{"formula": "Cd₄ZnS₃Se₂", "sg": "Cm, No. 8", "case": "(010) facet, film 8.2 angstroms in thickness", "xc": "DFT-HSE06", "calculated VBM–CBM gap [eV]": 2.58}
{"formula": "AgCuZn₂", "sg": "R-3m, No. 166", "xc": "DFT-r2SCAN", "calculated VBM–CBM gap [eV]": 0.00}